Calculated properties

BaPbSn$_2$O$_6$ (space group Amm2, no. 38), (001) plane strained biaxially by +0.5% by r²SCAN => electron band mass 0.29 m0
BiAsS$_3$ (space group R3m, no. 160) by r²SCAN+D4 => electron band mass 0.33 m0
LaLuO$_3$ (lanthanum lutetium oxide) (space group P3m1, no. 156), +1.6% (11$\bar{2}$0) biaxial strain, out-of-plane dimension fixed by vdW-DF-C09 => electron band mass 1.09 m0
ordered Ba$_3$Hf$_{0.5}$Zr$_{1.5}$O$_7$ (space group Amm2, no. 38) by r²SCAN => electron band mass 0.55 m0
C$_5$H$_{11}$NO$_2$ (space group P2$_1$/c, no. 14), under an applied pressure of 6 GPa by DFT-LDA (remark: doubtful) => electron band mass 3.46 m0
C$_{13}$H$_{10}$N$_4$O$_5$ (space group C2, no. 5), +3% (010) biaxial strain, out-of-plane dimension fixed by HISS => electron band mass 3.71 m0
WMo3Se8 (space group P-6m2) by MGGAC => electron band mass 0.61 m0
wurtzite GaP (space group P63mc) by HSE => electron band mass 0.19 m0 [measured: GaP (F-43m): electron mass = 0.254 m_e (n-type, cyclotron mass, B along [100], pulsed-field cyclotron resonance)]
CaReF$_6$ (space group R$\bar{3}$m, no. 166) by HSE (remark: doubtful: two programs disagree under PBEsol) => electron band mass 4.91 m0
La2ScAlO6 (space group C2/m) by vdW-DF2 => electron band mass 3.29 m0
AlAsSe (space group P2$_1$/m, no. 11) by DFT-LDA => electron band mass 0.27 m0
orthorhombic Li2ZnGeS4 (space group Pmn2_1) by DFT-LDA => electron band mass 0.28 m0